DFT results

ordered Sc0.4In0.2Ga0.4N in C2/m, (100) surface plane, 10.4 Å film
functional: TASK
conduction band minimum below the vacuum level: 3.66 eV

Cs2LaAgI6 in P-3m1, (10-10) surface plane, 7.2 Å film
functional: PBEsol+D3
conduction band minimum below the vacuum level: 2.22 eV